{"compound": "bare (0001) face of beta-Si₃N₄", "system": "Si atom (in C5H16NSi2; bonded to N and 3 C) of reacted SiMe3(NHSiMe3) (split into C5H16NSi2 (on N and Si) and CH3 (on Si)), surface concentration Γ = 0.67 nm⁻²", "method": "r2SCAN on r2SCAN+rVV10 geometries", "remark": "the surface is metastable, as it has a lower form; other products may be lower", "ground-state QTAIM charge of Si [e]": 2.81, "atoms-in-molecules (AIM) charge on Si with the core vacancy present and its charge counted [e]": 1.95, "change in adsorbate Bader electron population from the ground state to the core-hole state (overestimates electron transfer)": 0.16}
{"compound": "α-cristobalite SiO2(101) with 4.9 F per nm²", "system": "surface Si atom (bonded to 3 O and F, and to N of the adsorbate; 1.1 Å below the adsorbate-free surface's top heavy atom) beside intact adsorbed Hf(NEtMe)4, coverage 0.61 per nm²", "method": "r2SCAN on r2SCAN+rVV10 geometries", "ground-state QTAIM charge of Si [e]": 3.21, "atoms-in-molecules (AIM) charge on Si with the core vacancy present and its charge counted [e]": 3.29}